First-principles data

| Formula | Symmetry | System | Method | Calculated occupied-unoccupied gap [eV] |
|---|---|---|---|---|
| AgInTe2 | P-4m2 | neutral Ag vacancy, 32-atom cell | AM05 | 0.000 |